Simulation summary

Cl-terminated Si(001)-(2×1), band of the Si-Cl stretch of Cl bonded to Si (one mode per cell) at the reacting site before the step SiCl2(g) + Cl* → SiCl3* (at a surface Si atom), 2.4 nm² per periodic cell by r2SCAN+rVV10 => d$_{avg}$ of the bonds involved in the stretching mode 2.057 angstrom, bond-projected interatomic force constant in Cartesian coordinates 14.9 eV/Å²
a-SiO$_{2}$ surface at a coverage of 4.1 OH/nm², band of the antisymmetric C-H stretch of CH3 bonded to Si (4 modes per cell) at the reacting site after the step O-H* + SiMe3(NMe2) → O-SiMe2(NMe2)* + CH4, 1.5 nm² per periodic cell by PBEsol (remark: one small patch, and a learned potential made the glass; the product may have lower forms) => d$_{avg}$ of the bonds involved in the stretching mode 1.104 angstrom
β-Si$_{3}$N$_{4}$(0001) covered with NH$_{2}$ (6.0 nm⁻²) and NH (6.0 nm⁻²), band of the antisymmetric N-H stretch of weakly hydrogen-bonded NH2 bonded to Si (7 modes per cell) at the reacting site before the step N-H* + MoF6 → N-MoF5* + HF, 1.5 nm² per periodic cell by PBEsol => d$_{avg}$ of the bonds involved in the stretching mode 1.023 angstrom
saturated AlN(10$\bar{1}$0) with one Al–NH$_{2}$ bond per topmost Al and one N–H bond per topmost N, band of the antisymmetric N-C stretch of CH3 bonded to N (mixed with the skeletal bend at Hf bonded to five N; 2 modes per cell) at the reacting site after the step N-H* + Hf(NMe2)4 → N-Hf(NMe2)3* + HNMe2, 0.9 nm² per periodic cell by r2SCAN+rVV10 (remark: the product may have lower forms) => d$_{avg}$ of the bonds involved in the stretching mode 1.446 angstrom